First-principles data

We ran LAK on Ba<sub>2</sub>TiSnO<sub>6</sub> (No. 123) (remark: doubtful) and found that its m<sub>h</sub>* (harmonic average over directions) is 1.191 mₑ.
When MgZnO2 (Cm) is calculated with mBJ, the m<sub>h</sub>* (harmonic average over directions) is 1.737 mₑ.
We ran PBE+D3 on Li<sub>2</sub>SrSnS<sub>4</sub> (No. 121) (at 3 GPa) and found that its m<sub>h</sub>* (harmonic average over directions) is 0.729 mₑ.
We ran r2SCAN+rVV10 on Li2SbPO6 (R-3) and found that its m<sub>h</sub>* (harmonic average over directions) is 2.093 mₑ.
We ran mBJ on NaY2FeO6 (R-3) (+3% uniaxial strain along [0001]) (remark: doubtful) and found that its m<sub>h</sub>* (harmonic average over directions) is 1.291 mₑ.
When Zn<sub>4</sub>SSe<sub>2</sub>Te (No. 82) is calculated with PBE, the m<sub>h</sub>* (harmonic average over directions) is 0.232 mₑ, the Voigt–Reuss–Hill shear modulus is 26.81 GPa, the VRH-averaged elastic modulus E is 69.27 GPa, the C11 is 78.41 GPa and the C12 is 43.99 GPa.
We ran PBE+D3(BJ) on InGa3Se4 (P3m1) (-1.5% biaxial strain in the (0001) plane) and found that its m<sub>h</sub>* (harmonic average over directions) is 0.228 mₑ, its strain energy is 3.912 meV atom⁻¹ and its average in-plane stress (tensile positive) is -1.599 GPa.
When BeCd2HgS4 (Pm) is calculated with SCAN, the m<sub>h</sub>* (harmonic average over directions) is 0.374 mₑ.
We ran PBE on ordered ZnS<sub>0.6</sub>Se<sub>0.4</sub> (No. 8) (+2% uniaxial strain along [001]) and found that its m<sub>h</sub>* (harmonic average over directions) is 0.308 mₑ, its strain energy is 2.632 meV atom⁻¹ and its uniaxial stress (+ tensile, − compressive) is 2.050 GPa.
When GaBO<sub>2</sub>S (No. 46) is calculated with PBEsol, the m<sub>h</sub>* (harmonic average over directions) is 3.275 mₑ.
We ran PBE on Pb<sub>2</sub>TiSnO<sub>6</sub> (No. 38) (+6.75% shear strain between [001] and [010]) (remark: doubtful) and found that its m<sub>h</sub>* (harmonic average over directions) is 0.761 mₑ.
We ran PBEsol on P<sub>2</sub>Se<sub>5</sub> (No. 43) (+2.4% biaxial strain in the (100) plane) and found that its m<sub>h</sub>* (harmonic average over directions) is 0.712 mₑ, its strain energy is 1.030 meV atom⁻¹ and its average in-plane stress (tensile positive) is 0.429 GPa.
We ran LDA on Ta<sub>2</sub>O<sub>5</sub> (No. 65) (-0.8% biaxial strain in the (001) plane) and found that its m<sub>h</sub>* (harmonic average over directions) is 2.078 mₑ, its strain energy is 3.789 meV atom⁻¹ and its average in-plane stress (tensile positive) is -5.264 GPa.
We ran rev-vdW-DF2 on h-BN (-0.75% biaxial strain in the (0001) plane) (remark: doubtful) and found that its m<sub>h</sub>* (harmonic average over directions) is 0.923 mₑ.
When K<sub>2</sub>GeO<sub>3</sub> (No. 15) is calculated with PBE (remark: doubtful), the m<sub>h</sub>* (harmonic average over directions) is 3.691 mₑ.
When Hf3ZrO8 (P2/m) is calculated with revPBE, the m<sub>h</sub>* (harmonic average over directions) is 1.971 mₑ.
We ran SCAN on InGa<sub>2</sub>AlO<sub>6</sub> (No. 146) (remark: doubtful) and found that its m<sub>h</sub>* (harmonic average over directions) is 1.754 mₑ.
When Cu<sub>2</sub>AlGaO<sub>4</sub> (No. 164) is calculated with r2SCAN (remark: doubtful), the m<sub>h</sub>* (harmonic average over directions) is 4.178 mₑ.
We ran PBEsol on CaHfO<sub>3</sub> (No. 221) (on the lattice of CaTiO3) and found that its m<sub>h</sub>* (harmonic average over directions) is 0.526 mₑ.
We ran PBEsol on Pb<sub>2</sub>ZrTiO<sub>6</sub> (No. 225) and found that its m<sub>h</sub>* (harmonic average over directions) is 0.437 mₑ.
We ran PBEsol on ordered ZnS<sub>0.75</sub>Se<sub>0.25</sub> (No. 156) (+2% uniaxial strain along [11-20]) and found that its m<sub>h</sub>* (harmonic average over directions) is 0.362 mₑ, its strain energy is 2.036 meV atom⁻¹ and its uniaxial stress (+ tensile, − compressive) is 1.716 GPa.
When Sc<sub>3</sub>GaAl<sub>2</sub>N<sub>6</sub> (No. 8) (+3.38% shear strain between [100] and [001]) is calculated with PBE, the m<sub>h</sub>* (harmonic average over directions) is 1.638 mₑ.
We ran revPBE on ordered Na<sub>1.5</sub>Li<sub>1.5</sub>As (No. 156) and found that its m<sub>h</sub>* (harmonic average over directions) is 0.321 mₑ.
When SnGeSi<sub>2</sub>O<sub>8</sub> (No. 47) is calculated with RPBE, the m<sub>h</sub>* (harmonic average over directions) is 1.677 mₑ.
When a sheet of AgP<sub>2</sub>BiSe<sub>6</sub> (+3% biaxial strain in its plane) is calculated with revPBE+D3(BJ), the m<sub>h</sub>* (harmonic average over directions) is 0.723 mₑ.
We ran PBEsol on ordered Zr<sub>0.5</sub>Ti<sub>0.5</sub>O<sub>2</sub> (No. 51) (+0.75% uniaxial strain along [010]) and found that its m<sub>h</sub>* (harmonic average over directions) is 1.722 mₑ, its strain energy is 0.442 meV atom⁻¹ and its uniaxial stress (+ tensile, − compressive) is 1.735 GPa.
We ran LAK on SrBi2TiO6 (R32) and found that its m<sub>h</sub>* (harmonic average over directions) is 0.603 mₑ.
When Sr2ZrTiO6 (I4/m) (-3% biaxial strain in the (110) plane) is calculated with PBE (remark: doubtful), the m<sub>h</sub>* (harmonic average over directions) is 2.190 mₑ.
We ran LAK on MgSnO<sub>2</sub> (No. 74) (remark: doubtful) and found that its m<sub>h</sub>* (harmonic average over directions) is 0.491 mₑ.
When Mg<sub>4</sub>SSe<sub>2</sub>Te (No. 6) is calculated with PBEsol (remark: doubtful), the m<sub>h</sub>* (harmonic average over directions) is 0.534 mₑ.
We ran mBJ on GaAlBN<sub>3</sub> (No. 156) (at 5 GPa) (remark: doubtful) and found that its m<sub>h</sub>* (harmonic average over directions) is 0.668 mₑ.
We ran PBEsol+D3(BJ) on In<sub>3</sub>GaSe<sub>2</sub>S<sub>2</sub> (No. 156) (-1% biaxial strain in the (0001) plane) and found that its m<sub>h</sub>* (harmonic average over directions) is 0.208 mₑ.